Calculated properties

A 2D form of ordered Mo0.5W0.5S2 (+1.5% equibiaxial in-plane strain) was studied in Stillinger-Weber (force field) (remark: without LO-TO splitting), where its top zone-centre optical mode equals 498 cm^-1.

rhombohedral indium(II) telluride (InTe) (space group R3m, No. 160) was studied in PBE+D4 (remark: without LO-TO splitting), where its top zone-centre optical mode equals 205 cm^-1.